Simulation summary

Formula	Symmetry	Functional	Interband ε_2 averaged over 800–2500 nm
CaRhIrP2	C2/m, no. 12	r2SCAN	21
DyMgSn	I4/mmm, no. 139	r2SCAN	23
Nb5Ru4Si4	I4/m, no. 87	r2SCAN	43
Ca4AlSn3	I4/mcm, no. 140	r2SCAN	15
Ta2PtSe4S2	C2/m, no. 12	r²SCAN+rVV10	3.9
Pd5Ag7	C2/m	r2SCAN	22
BaMg2AgSi	I4mm, no. 107	r2SCAN	13
Zr4Rh5Ir	C2/m, no. 12	r2SCAN	42
Ta2BAs	P6_3/mmc, no. 194	r2SCAN	36
HfZrPd6	P63/mmc	r2SCAN	13
Ba2PtAu	Amm2, no. 38	r2SCAN	6.9
Ta2VRu5	Pbam	r2SCAN	42
PtAu5Zn6	Immm, no. 71	r2SCAN	20
Sc5SiSe4	I4/m, no. 87	r2SCAN	6.5
LaY4Al2	R-3m, no. 166	r2SCAN	34
MnAu5Zn4	P4/mmm, no. 123	r2SCAN	29